Computed values

| Compound | Case | Method | Remark | E(initial) w.r.t. isolated passivated site (q = 0) + gas-phase HF [eV] | Energy of the transition state with respect to a lone neutral passivated site and a free HF molecule [eV] | FS energy vs. lone neutral passivated center and HF(g) [eV] | Energy of the separated products relative to the separated reactants [eV] |
|---|---|---|---|---|---|---|---|
| Si DB backed by three N atoms near the interface of Si3N4 with the polar faces of Al0.25Ga0.75N | 1.0 Å into the amorphous Si3N4 from interface 2, the N face, (000-1), of Al0.25Ga0.75N against Si3N4, total charge 0, reaction: Si-H + HF → Si-F + H2 | RPBE | one path at one site in one model; not checked against measurements | 0.10 | 1.91 | 0.43 | -1.08 |